First-principles data

Task: estimate the r2SCAN+rVV10 result for a (1 0 1)-oriented surface of barium calcium antimonide (BaCaSb3) in Pnna.
Answer: surface energy γ 0.52 J m⁻²